We ran r2SCAN+rVV10 on HCOOH on W(110) precovered with 0.5 ML O in threefold hollow sites, (2×1) cell (coverage 0.88 per nm², intact) (remark: at best metastable, as a reacted form is lower in r2SCAN+rVV10) and found that its shortest O-W bond length between adsorbate and surface is 2.12 Å, its shortest C-W bond length between adsorbate and surface is 2.18 Å, its largest C-O bond length change, adsorbed minus free molecule is 0.225 Å, its largest O-H bond length change, adsorbed minus free molecule is 0.006 Å and its largest C-H bond length change, adsorbed minus free molecule is -0.005 Å.